{"compound": "trigonal Al6AsN5", "space_group": "#157", "method": "DFT-HSE06", "remark": "doubtful: it includes the strain energy of another functional's geometry", "formation energy from the elements [eV atom⁻¹]": -1.18}
{"compound": "AlClO", "system": "neutral vacancy on the oxygen sublattice in a sheet, 24-atom simulation cell", "method": "DFT-PBEsol", "E_vac − E_CBM [eV]": 4.14}
{"compound": "(100) tetragonal Cu8Se surface", "space_group": "#139", "system": "7.8 Å thin film", "method": "DFT-HSE06", "remark": "doubtful: the cells may differ in a second way, such as a distortion that only some of them made, so their differences needn't come from the stated change", "work function φ [eV]": 4.93}
{"compound": "tetragonal Mg2Pd", "space_group": "#141", "method": "DFT-r2SCAN", "a [Å]": 8.499, "lattice constant c [Å]": 12.02}
{"compound": "monoclinic CdSe5Sn5Te", "space_group": "#8", "method": "DFT-HSE06", "remark": "doubtful: it includes the strain energy of another functional's geometry", "mixing energy relative to Sn5CdSe6 and Sn5CdTe6 in the C2/m structure [meV per atom]": 2.318}
{"compound": "monoclinic HfNiSi3W", "space_group": "#6", "method": "OFR2", "calculated band gap [eV]": 0.00}
{"compound": "monoclinic F6Na3Sc", "system": "titanium substitutional on scandium, 1/4 substitution", "method": "DFT-HSE06", "calculated max. energy gap near EF [eV]": 5.115, "calculated energy gap between occupied and unoccupied states [eV]": 3.418, "total magnetization of the cell [μ_B]": 1, "largest on-site spin moment [μ_B]": 0.781}
{"compound": "monoclinic F12FeMn3Sn2", "space_group": "#5", "method": "DFT-PBEsol", "formation energy from the elements [eV atom⁻¹]": -2.14}